{"compound": "Ag2Al2STe3", "space_group": "C2", "system": "O substituting for S, 1 in 4", "method": "HSE", "calculated largest eigenvalue gap in the neighborhood of the Fermi level [eV]": 2.225, "calculated gap between the highest occupied and lowest unoccupied levels [eV]": 2.225}